DFT results

1. low-cristobalite SiO2 (101) facet terminated by single silanols at 4.9/nm², C atom (in C13H17HfO; bonded to 3 C and Hf; one of 2 alike) of the adsorbed product of the step O-H* + Hf(MeCp)2Me(OMe) → O-Hf(MeCp)2(OMe)* + CH4, adsorbate coverage of 0.61 per nm²: r²SCAN ΔSCF on r²SCAN+rVV10 geometries (remark: its lab check passed, but had no case like this; the product may have lower forms) BE(C 1s) relative to E_vac of the surface prior to adsorption (single-line experimental calibration) 290.26 eV
2. uncovered (111) face of iridium, C atom (in C3H9Si; bonded to 3 H and Si; one of 3 alike) of reacted SiHMe3 (split into C3H9Si (on Ir) and H (on Ir)), adsorbate coverage of 0.98 per nm²: PBEsol ΔSCF on r²SCAN+rVV10 geometries (remark: its lab check passed, but had no case like this; other products may be lower) binding energy of the C 1s photoemission line (zero at the Fermi level, calibrated using one measured line) 282.96 eV
3. clean monoclinic HfO2(-111) slab, C atom (in C2H6N; bonded to 3 H and N; C-N 1.47 Å) of the adsorbed product of the step SiMe3(NMe2) → SiMe3* + NMe2*, adsorbate coverage of 0.76 per nm²: HSE06 ΔSCF on r²SCAN+rVV10 geometries (remark: its lab check passed, but had no case like this; the product may have lower forms) BE(C 1s) relative to E_vac of the surface prior to adsorption (single-line experimental calibration) 290.04 eV
4. Si-terminated bare CoSi2(111) surface (outermost trilayer Si-Co-Si), C atom (bonded to H and 2 C, and to Si of the surface; one of 2 alike) of intact adsorbed CpH, adsorbate coverage of 0.91 per nm²: r²SCAN ΔSCF on r²SCAN+rVV10 geometries (remark: its lab check passed, but had no case like this) binding energy of the C 1s photoemission line (zero at the Fermi level, calibrated using one measured line) 283.74 eV
5. NH2/NH-terminated β-Si3N4(0001) with 6.0 NH2 nm⁻² and 6.0 NH nm⁻², C atom (in C2H6Ga; bonded to 3 H and Ga; one of 2 alike) of the adsorbed product of the step N-H* + GaMe3 → N-GaMe2* + CH4, adsorbate coverage of 0.67 per nm²: PBEsol ΔSCF on r²SCAN+rVV10 geometries (remark: its lab check passed, but had no case like this; the product may have lower forms) BE(C 1s) relative to E_vac of the surface prior to adsorption (single-line experimental calibration) 288.52 eV
6. gaseous bis(1-dimethylamino-2-methyl-2-propoxo)germanium (Ge(dmamp)2), C atom (bonded to 2 H, N and C; C-N 1.47 Å, C-C 1.56 Å), single molecule in vacuum: HSE06 ΔSCF on r²SCAN+rVV10 geometries carbon 1s ionisation energy referred to the vacuum level and calibrated against one measured line 290.72 eV, C 1s binding energy shift relative to C bonded to 4 H in gas-phase CH4 -0.12 eV
7. clean NiAl(110) surface, C atom (bonded to F, and to 2 Ni and 2 Al of the surface) of intact adsorbed CF, adsorbate coverage of 1.08 per nm²: RPBE ΔSCF on r²SCAN+rVV10 geometries (remark: its lab check passed, but had no case like this; at best metastable, as a reacted form is lower) binding energy of the C 1s photoemission line (zero at the Fermi level, calibrated using one measured line) 284.49 eV
8. Si(100)-(2×1):Cl with Cl–Si–Si–Cl dimers, C atom (in C2H6Ga; bonded to 3 H and Ga; one of 2 alike) of reacted GaMe3 (split into C2H6ClGa (with Cl from the slab, with no bond to the surface) and CH3 (on Si)), adsorbate coverage of 0.85 per nm²: HSE06 ΔSCF on r²SCAN+rVV10 geometries (remark: its lab check passed, but had no case like this; other products may be lower) BE(C 1s) relative to E_vac of the surface prior to adsorption (single-line experimental calibration) 289.23 eV
9. bare Mo(110), C atom (bonded to 3 H and O) of intact adsorbed MeOH, coverage 0.89 per nm²: r²SCAN ΔSCF on r²SCAN+rVV10 geometries (remark: at best metastable, as a reacted form is lower) binding energy of the C 1s photoemission line (zero at the Fermi level, calibrated using one measured line) 286.64 eV
10. uncovered (110) face of tungsten, C atom (in C4H10Ga; bonded to 2 H, C and Ga, and to W of the surface) of reacted GaEt3 (split into C4H10Ga (on W) and C2H5 (on W)), adsorbate coverage of 0.88 per nm²: r²SCAN ΔSCF on r²SCAN+rVV10 geometries (remark: its lab check passed, but had no case like this; other products may be lower) binding energy of the C 1s photoemission line (zero at the Fermi level, calibrated using one measured line) 283.60 eV
11. gaseous (2,4-dimethylpentadienyl)(ethylcyclopentadienyl)ruthenium (Ru(EtCp)(dmpd)), C atom (bonded to H, 2 C and Ru; C-C 1.43 Å, C-Ru 2.19 Å; one of 2 alike), single molecule in vacuum: r²SCAN ΔSCF on r²SCAN+rVV10 geometries (remark: its lab check passed, but lacked some of these elements) carbon 1s ionisation energy referred to the vacuum level and calibrated against one measured line 289.85 eV, C 1s binding energy shift relative to C bonded to 4 H in gas-phase CH4 -0.99 eV, initial-state term of ΔEB(C 1s) relative to C attached to 4 H in CH4 gas 0.86 eV, final-state term of ΔBE(C 1s) vs. gas-phase CH4 (reference C bonded to 4 H) -1.85 eV
12. bare AlN(10-10), C atom (in C5H7O2; bonded to 3 H and C; C-C 1.53 Å) of reacted acetylacetone (enol) (split into C5H7O2 (on Al and N) and H (on N)), coverage 1.08 per nm²: r²SCAN ΔSCF on r²SCAN+rVV10 geometries (remark: its lab check passed, but had no case like this; other products may be lower) BE(C 1s) relative to E_vac of the surface prior to adsorption (single-line experimental calibration) 288.68 eV
13. gaseous N,N'-diisopropylacetamidine (HiPr-amd), C atom (bonded to 3 H and C; C-C 1.51 Å), single molecule in vacuum: r²SCAN ΔSCF on r²SCAN+rVV10 geometries carbon 1s ionisation energy referred to the vacuum level and calibrated against one measured line 290.74 eV, C 1s binding energy shift relative to C bonded to 4 H in gas-phase CH4 -0.10 eV, initial-state term of ΔEB(C 1s) relative to C attached to 4 H in CH4 gas 0.69 eV, final-state term of ΔBE(C 1s) vs. gas-phase CH4 (reference C bonded to 4 H) -0.79 eV
14. hydroxylated (0001) slab of wurtzite ZnO (bridging OH: 5.6 nm⁻²), C atom (in C5H7O2; bonded to O and 2 C; one of 2 alike) of reacted acetylacetone (enol) (split into C5H7O2 (on Zn) and H (on O)), adsorbate coverage of 0.92 per nm²: r²SCAN ΔSCF on r²SCAN+rVV10 geometries (remark: the slab has an unscreened polarization field; the slab's own field lowers the top's lines by roughly 0.2 eV against the substrate's; other products may be lower; less sure, as electrons probably drifted into a level that the hole pulls down) BE(C 1s) relative to E_vac of the surface prior to adsorption (single-line experimental calibration) 290.43 eV
15. gaseous trimethoxyborane (B(OMe)3), C atom (bonded to 3 H and O; one of 3 alike), single molecule in vacuum: PBEsol ΔSCF on r²SCAN+rVV10 geometries carbon 1s ionisation energy referred to the vacuum level and calibrated against one measured line 292.17 eV, C 1s binding energy shift relative to C bonded to 4 H in gas-phase CH4 1.33 eV
16. bare NiSi(010), in the setting Pnma, whose b is the shortest axis, C atom (in C10H10Ru; bonded to H and 2 C, and to Si of the surface) of reacted RuCp2 (rearranged), coverage 0.89 per nm²: RPBE ΔSCF on r²SCAN+rVV10 geometries (remark: its lab check passed, but had no case like this; the thin slab distorts; the surface is metastable, as it has a lower form; other products may be lower) binding energy of the C 1s photoemission line (zero at the Fermi level, calibrated using one measured line) 284.47 eV